Computed values

At the MACE-MPA-0 (machine-learned potential) level, ScAlO3 (scandium aluminum oxide) (Pm-3m, no. 221) (remark: without LO-TO splitting) shows a highest zone-center phonon of 845 cm-1.